amorphous phase of In-Ga-Zn-O with 1:1:4 cation stoichiometry, O atom (neighbours Zn at 1.86 Å (which has 2 O), Zn at 1.94 Å (4 O), In at 2.06 Å (5 O); 3.39 Å from the defect) at an O vacancy holding one H (charge -1; as H on metal; the missing O was bonded to 1 In and 3 Zn; nearest metals Zn at 1.7 Å, Zn at 1.9 Å, Zn at 2.0 Å, In at 2.4 Å and Zn at 3.6 Å) by LAK ΔSCF on r²SCAN geometries (remark: not checked against measurements; a learned potential made the glass; it may ionize in a larger cell; metals trap two of the electrons, and in HSE06 such forms are almost never as stable as charge +1; includes a lasting rearrangement of the glass; without the cell's charged background, about 0.2 eV higher per unit of positive charge) => ΔBE(O 1s) relative to the O mean in the defect-free film -0.88 eV
non-crystalline Al<sub>2</sub>O<sub>3</sub> layer over a non-crystalline In<sub>3</sub>GaZn<sub>2</sub>O<sub>8</sub> underlayer, O atom (bonded to 1 H at 1.01 Å, 1 Zn at 2.02 Å and 2 In at 2.12 to 2.41 Å; bonded to the added H; 6.6 Å into the amorphous In3GaZn2O8 from the other interface) at Sn on In's site with added H (charge +2; 7.1 Å into the amorphous In3GaZn2O8 from the interface) in a stack by r²SCAN ΔSCF on HSE06 geometries (remark: atoms' shifts narrowly missed their lab check; one small model of the interface) => change in the same atom's O 1s binding energy on introducing the defect 2.35 eV
hydroxylated hexagonal La2O3(0001), with 10.0 OH per nm², O atom (in C4H10AlO; bonded to C and Al, and to La of the surface; accepting 2 H bonds from O) of the adsorbed product of the step O-H* + AlMe2(OiPr) → O-AlMe(OiPr)* + CH4, coverage 0.83 per nm² by r²SCAN ΔSCF on r²SCAN+rVV10 geometries (remark: not checked against measurements; one of several forms of this termination; the surface is metastable, as it has a lower form; the product may have lower forms; a little less sure, as it converged slowly) => O 1s binding energy shift relative to O bonded to C and Al in gas-phase AlMe2(OiPr) -1.77 eV, final-state (screening) part of the O 1s shift (relative to O bonded to C and Al in gaseous AlMe2(OiPr)) -1.15 eV
rutile GeO<sub>2</sub>, Al<sub>Ge</sub>–F<sub>O</sub> complex, charge 0, atom: O with 2 Ge at 1.86 to 1.87 Å and 1 Al at 1.87 Å, 1.9 Å from the defect by HSE06 ΔSCF on r²SCAN geometries (remark: such values missed their lab check) => O 1s core-level shift relative to the perfect crystal -0.41 eV
amorphous phase of In-Ga-Zn-O with 1:2:1 cation stoichiometry, O atom (of a hydroxyl; neighbours Zn at 1.93 Å (which has 6 O), Zn at 2.02 Å (5 O); H at 0.967 Å; 0.97 Å from the defect) at interstitial H (charge -1; as a hydroxyl; nearest metals Zn at 2.3 Å, Zn at 2.4 Å, Zn at 2.6 Å, Ga at 2.8 Å and Ga at 3.5 Å) by r²SCAN ΔSCF (remark: a learned potential made the glass; metals trap two of the electrons, and in HSE06 such forms are almost never as stable as charge +1; includes a lasting rearrangement of the glass; without the cell's charged background, about 0.2 eV higher per unit of positive charge) => ΔBE(O 1s) relative to the O mean in the defect-free film 0.80 eV
non-crystalline Al<sub>2</sub>O<sub>3</sub> layer over a non-crystalline SiO<sub>2</sub> underlayer, O atom (bonded to 2 Si at 1.55 to 1.68 Å with an angle of 146°; 2.4 Å from the defect's centre; 6.4 Å into the amorphous SiO2 from the other interface) at an O vacancy (charge +2; 5.9 Å into the amorphous SiO2 from the interface) in a stack by r²SCAN ΔSCF on HSE06 geometries (remark: atoms' shifts narrowly missed their lab check; one small model of the interface; a final state kept from drawing electrons into an empty level) => change in the same atom's O 1s binding energy on introducing the defect 3.27 eV
non-crystalline HfO<sub>2</sub> layer over a non-crystalline InGa<sub>3</sub>Zn<sub>2</sub>O<sub>8</sub> underlayer, O atom (bonded to 2 Ga at 1.81 to 1.88 Å and 1 Zn at 1.93 Å; 3.2 Å from the defect's centre; 5.6 Å into the amorphous InGa3Zn2O8 from the other interface) at an O vacancy with added N (charge -1; 6.2 Å into the amorphous InGa3Zn2O8 from the interface) in a stack by HSE06 ΔSCF (remark: atoms' shifts narrowly missed their lab check; one small model of the interface; includes a wider rearrangement of the stack) => core-level shift (CLS) of O 1s from its mean binding energy inside the pristine (defect-free) amorphous InGa<sub>3</sub>Zn<sub>2</sub>O<sub>8</sub> -0.39 eV
amorphous phase of In-Ga-Zn-O with 1:3:2 cation stoichiometry, O atom (of those within 4 Å) whose 1s level changes most at an O vacancy holding two H (charge 0) by r²SCAN ΔSCF (remark: not checked against measurements; a learned potential made the glass; some sites aren't minima in HSE06; some sites include a lasting rearrangement of the glass) => average O 1s binding energy shift of 8 sites with respect to the O average in the defect-free film -0.27 eV, O 1s BE shift vs. the defect-free film's O mean (lowest of 8 sites) -1.13 eV, O 1s chemical shift with respect to the average O 1s binding energy in the defect-free film, highest of 8 sites 0.41 eV, 1σ width of the O 1s core-level shift (CLS) distribution for 8 sites 0.43 eV
SiO<sub>2</sub>/GaN(1-100), O atom (bonded to 1 Si at 1.60 Å and 1 Ga at 1.84 Å with an angle of 130°; 5.0 Å from the defect's centre; 0.9 Å into the amorphous SiO2 from the interface) at an N vacancy (charge +1; 3.4 Å into the GaN from the interface) in a stack by PBEsol ΔSCF on HSE06 geometries (remark: atoms' shifts narrowly missed their lab check; one small model of the interface) => change in the same atom's O 1s binding energy on introducing the defect 0.53 eV, initial-state contribution to the O 1s core-level shift relative to the same atom without the defect 0.66 eV, screening part of the defect-induced O 1s core-level shift (same atom, with vs. without the defect) -0.13 eV
amorphous oxide of Ga and Zn in the atomic ratio 1:1, O atom (neighbours Ga at 1.88 Å (which has 4 O), Ga at 1.91 Å (4 O), Zn at 1.91 Å (3 O); 2.35 Å from the defect) at an O vacancy (charge +2; the missing O was bonded to 1 Ga and 3 Zn; nearest metals Ga at 2.1 Å, Zn at 2.2 Å, Zn at 2.3 Å, Zn at 2.4 Å and Zn at 3.7 Å) by HSE06 ΔSCF on r²SCAN geometries (remark: not checked against measurements; a learned potential made the glass; without the cell's charged background, about 0.2 eV higher per unit of positive charge) => ΔBE(O 1s) relative to the O mean in the defect-free film 0.83 eV
amorphous In-Ga oxide (In:Ga = 1:1), O atom (neighbours Ga at 1.85 Å (which has 4 O), In at 2.15 Å (5 O), In at 2.22 Å (6 O), In at 2.23 Å (5 O); 1.47 Å from the defect) at an O vacancy (charge +2; the missing O was bonded to 3 In and 1 Ga; nearest metals In at 2.0 Å, In at 2.1 Å, Ga at 2.3 Å, In at 2.5 Å and Ga at 3.3 Å) by LAK ΔSCF on r²SCAN geometries (remark: not checked against measurements; a learned potential made the glass; without the cell's charged background, about 0.2 eV higher per unit of positive charge) => ΔBE(O 1s) relative to the O mean in the defect-free film 0.54 eV
bare β-Ga<sub>2</sub>O<sub>3</sub> (010) surface, O atom (bonded to Mo, and to Ga of the surface) of intact adsorbed MoO2Cl2, surface coverage 0.73 nm⁻² by PBEsol ΔSCF on r²SCAN+rVV10 geometries (remark: not checked against measurements; the surface is metastable, as it has a lower form; at best metastable, as a reacted form is lower; less sure, as electrons probably drifted into a level that the hole pulls down) => O 1s XPS chemical shift referenced to the O atom bonded to Mo in the free MoO<sub>2</sub>Cl<sub>2</sub> molecule -1.49 eV
amorphous phase of In-Ga-Zn-O with 5:1:3 cation stoichiometry, O atom (neighbours Zn at 1.93 Å (which has 4 O), Zn at 1.97 Å (4 O), Zn at 1.98 Å (4 O), In at 2.40 Å (5 O); 3.06 Å from the defect) at an O vacancy (charge 0; the missing O was bonded to 3 In and 1 Zn; nearest metals Zn at 1.7 Å, In at 2.0 Å, In at 2.2 Å, In at 2.8 Å and Zn at 3.0 Å) by r²SCAN ΔSCF (remark: not checked against measurements; a learned potential made the glass; it may ionize in a larger cell) => ΔBE(O 1s) relative to the O mean in the defect-free film -0.45 eV
amorphous oxide of In and Zn in the atomic ratio 1:2, hydroxyl's O at an O vacancy holding two H (charge +2) by r²SCAN ΔSCF (remark: a learned potential made the glass; without the cell's charged background, about 0.2 eV higher per unit of positive charge) => average O 1s binding energy shift of 7 sites with respect to the O average in the defect-free film 1.45 eV, O 1s BE shift vs. the defect-free film's O mean (lowest of 7 sites) 0.85 eV, O 1s chemical shift with respect to the average O 1s binding energy in the defect-free film, highest of 7 sites 1.95 eV
SiO2 on 4H-SiC(11-20), O atom (bonded to 3 Si at 1.84 to 1.86 Å; 0.3 Å from the defect's centre; 2.5 Å into the 4H-SiC from the interface) at a C vacancy (charge +2; 2.2 Å into the 4H-SiC from the interface) in a stack by r²SCAN ΔSCF on HSE06 geometries (remark: atoms' shifts narrowly missed their lab check; one small model of the interface; atoms move off their sites) => change in the same atom's O 1s binding energy on introducing the defect 2.31 eV
amorphous oxide of In and Zn in the atomic ratio 1:1, O atom (neighbours In at 2.11 Å (which has 5 O), In at 2.12 Å (6 O), In at 2.15 Å (4 O); 2.46 Å from the defect) at interstitial H (charge -1; as H on metal; nearest metals In at 1.9 Å, In at 2.0 Å, In at 2.6 Å, In at 3.2 Å and In at 3.5 Å) by LAK ΔSCF on r²SCAN geometries (remark: not checked against measurements; a learned potential made the glass; usually not the lowest form at this charge; without the cell's charged background, about 0.2 eV higher per unit of positive charge) => ΔBE(O 1s) relative to the O mean in the defect-free film -0.41 eV